Calculated properties

F6 Fe1 In2 Na1 (space group Fm-3m, cubic) | r²SCAN+U shifted to the HSE06 gap | static index of refraction (electronic only) 1.84 | electronic dielectric constant 3.40 | n(589 nm) 1.91 | Abbe number Vd 15 | direct optical absorption onset E_onset at 1 μm⁻¹ 3.04 eV | theoretical absorption onset relative to the band gap 0.09 eV
Cu4 Ge1 P10 (space group R3m, rhombohedral) | DFT-r2SCAN | B/G 1.02 | longitudinal speed of sound 5.78 km/s | transverse sound velocity 3.77 km/s | average speed of sound 4.13 km/s | Debye temperature TD 469 K | κ_min 1.1 W/(m·K)